First-principles data

Compound  Space group  Case  Functional  Remark  Result  lab value
As₄Br₃P₃  -  V_As× (next to 4 P) in a sheet, 30 atoms per supercell  DFT (PBE)  -  height between the outermost atoms 3.983 Å; mean outward shift of the defect site's first shell of neighbours -0.425 Å; largest shift of a host atom 1.003 Å  -
As₃GaIn₂  I-4m2  P_As (next to 2 Ga and 2 In), 1 of 15 replaced  DFT (PBE)  doubtful: it includes the strain energy of another functional's geometry  substitution energy 0.04 eV  -
FeNi₄Pt  P3m1  -  SevenNet-0 (machine-learned potential)  -  shear modulus (Hill average) 64.26 GPa; Young's modulus (Hill average) 177.3 GPa; elastic constant C11 349.7 GPa; elastic constant C12 243.8 GPa; elastic constant C13 161.6 GPa; elastic constant C33 382.1 GPa  -
NbS₄Sc  P2/m  nanosheet, 3 monolayers  optB88-vdW  -  density of states within about 0.2 eV of the Fermi level 0.120 states/eV per atom  -
yttrium chloride  C2/m  -  PBE+D3(BJ)  -  energy of formation -2.44 eV/atom  formation enthalpy -1000 kJ/mol (monoclinic, 298 K)
β-GaSe  P63/mmc  sheet, 1 layer  PBE+D3(BJ)  -  mean electron mass 0.15 m_e  -
cadmium telluride  -  slab cut parallel to the (10-10) plane, approximately 12 Å thick, with Se on the outermost Te sites  DFT (PBEsol)  -  ionization energy 5.51 eV  -
Al3BP4  Cm  neutral Al vacancy (site 2 of 3), 32-atom cell  PBE+D3(BJ)  doubtful: the cell, or its vacuum, may be too small for this result  net spin moment of the cell 0.969 μB; largest spin moment on one atom 0.353 μB  -